Computed values

KBaTiNbO6 (space group F-43m) by r2SCAN -> electron effective mass m* 0.52 m0
CdTe₂Zn (space group No. 160), strained +2.25% in shear between [11̄00] and [112̄0] by revPBE+D3(BJ) -> electron effective mass m* 0.08 m0
TiSi2O6 (space group C2) by PBEsol (remark: doubtful) -> electron effective mass m* 5.67 m0
HfO₈SiZr₂ (space group No. 82) by PBEsol (remark: doubtful) -> electron effective mass m* 2.56 m0